Formula & Space group & Case & Functional & Remark & Result & experiment \\
\hline
PtAg3 & Pm-3m & - & WC & - & mean Fermi velocity 8.153 10⁵ m/s & - \\
cubic Al2FeLaO6 & Fm-3m & - & PET-OMat-S (machine-learned potential) & not the ground state & shear modulus (Hill average) 84.84 GPa; Young's modulus (Hill average) 218.8 GPa; elastic constant C11 272.8 GPa; elastic constant C12 123.7 GPa; elastic constant C44 92.52 GPa; Poisson's ratio (Hill average) 0.290 & - \\
TaSi7C8 & R3m & +2.4% uniaxial strain along [0001] & PBE & - & mean transverse strain -0.270 % & - \\
Ti5C2N3 & R-3m & - & PET-MAD-S 1.6 (machine-learned potential) & - & bulk modulus 259 GPa & - \\
monoclinic LuYLa2O6 & Pm & [001] axis strained uniaxially by -1% & MACE-MPA-0+D3(BJ) (machine-learned potential) & - & volume 15 Å³/atom & - \\
orthorhombic GaBN2 & Pmm2 & under an applied pressure of 1.5 GPa & GW (G0W0@PBE) & - & calculated smallest direct gap 3.791 eV & - \\
rhombohedral NiCoFe2 & R-3m & - & PW91 & - & net magnetic moment 1.7 μB/atom & - \\
gallium antimonide (GaSb) & - & - & LDA & - & volume 28 Å³/atom & - \\
Ruddlesden-Popper strontium orthostannate & I4/mmm & +1.2% biaxial strain parallel to (100) & PBE & - & mean electron effective mass 0.34 m_e & - \\
Mo4Hf4CN7 & Amm2 & at 5 GPa & PBE+rVV10L & - & density of states within about 0.4 eV of the Fermi level 0.425 states/eV per atom & - \\
Ni3Cu3Sn2 & Pm & -2% uniaxial strain along [100] & LDA & - & volume 13 Å³/atom & - \\
monoclinic Ti3ZrN4 & C2/m & - & PBEsol & - & density of states within about 0.2 eV of the Fermi level 0.400 states/eV per atom & - \\
orthorhombic InBPAs & Pmm2 & - & PBEsol & - & lowest optical phonon at the zone centre (negative if imaginary) 77.59 cm⁻¹ & - \\
monoclinic Zn2MgO3 & Cm & -2% biaxial strain parallel to (001) & PET-OMat-S (machine-learned potential) & - & energy relative to the unstrained cell 6.263 meV/atom; mean in-plane stress, positive in tension -4.201 GPa & - \\
rhombohedral HgPb2B2O6 & R-3m & - & PBE & - & mean electron effective mass 0.40 m_e & - \\
wurtzite ZnO & P63mc & -1% uniaxial strain along [1-100] & Tersoff (force field) & - & lowest optical phonon at the zone centre (negative if imaginary) 110.3 cm⁻¹ & - \\
orthorhombic Ga2Ni2TaSc & Pmc2_1 & - & r2SCAN & - & formation energy -0.5 eV/atom & - \\
Zn2SeS & P-4m2 & +2% biaxial strain in the (001) plane & CHGNet 0.3.0 (machine-learned potential) & - & lowest optical phonon at the zone centre (negative if imaginary) 112.2 cm⁻¹ & - \\
orthorhombic CoTiSi4 & Amm2 & - & SevenNet-l3i5 (machine-learned potential) & - & bulk modulus 137 GPa & - \\
platinum(IV) oxide (PtO2) & - & nanosheet, in-plane εxx = εyy = +1.6% & PW91 & without LO-TO splitting & highest zone-center phonon frequency 550 cm-1 & - \\
SrC2N2S2 & C2/c & - & PBEsol & - & calculated smallest direct gap 3.747 eV & - \\
tetragonal PbZrBa2O6 & P4/mmm & - & MACE-MPA-0 (machine-learned potential) & - & formation energy -2.6 eV/atom & - \\
Ge8Si7C & Cm & at 4 GPa & PBE & - & volume 20 Å³/atom & - \\
MoRu3 & Imm2 & -0.75% uniaxial strain along [001] & PBEsol & - & lattice constant a 2.725 Å; lattice constant b 8.620 Å; lattice constant c 4.670 Å; density 12.09 g/cm³; mean distance to the nearest neighbour 2.646 Å; shortest distance from Ru to its first shell of neighbours 2.643 Å & - \\
WMo2CrN4 & P3m1 & -4.5% uniaxial strain along [0001], other dimensions held & PET-OMat-S (machine-learned potential) & - & energy relative to the unstrained cell 47.55 meV/atom; uniaxial stress, positive in tension -37.67 GPa & - \\
tetragonal TaGaCu4O8 & I-4m2 & - & PET-OMat-S (machine-learned potential) & - & shear modulus (Hill average) 33.73 GPa; Young's modulus (Hill average) 87.42 GPa; elastic constant C11 253.1 GPa; elastic constant C12 103.0 GPa; elastic constant C13 48.99 GPa; elastic constant C33 38.46 GPa & - \\
hexagonal ZnZrSi & P-62m & - & TPSS & - & density of states within about 0.2 eV of the Fermi level 0.301 states/eV per atom & - \\
h-boron nitride & P6_3/mmc & under an applied pressure of 2 GPa & rev-vdW-DF2 & - & bulk modulus 156 GPa & BN (h-BN, P63/mmc) at ambient pressure: bulk modulus 36.7 GPa \\
rhombohedral AlGaAsSb & R3m & - & PBEsol & - & bulk modulus 61 GPa & - \\
orthorhombic silver sulphide (Ag2S) & Cmcm & -2.4% biaxial strain parallel to (100) & PBEsol & doubtful & static dielectric constant 18 & unstrained Ag2S (P21/c): static permittivity 10 (300 K) \\
W3TaGeSi7 & Imm2 & - & SevenNet-0 (machine-learned potential) & - & volume 14 Å³/atom & - \\
monoclinic Sb4Ga4P5As3 & Cm & - & r2SCAN+D3(BJ) & - & density of states within about 0.4 eV of the Fermi level 0.150 states/eV per atom & - \\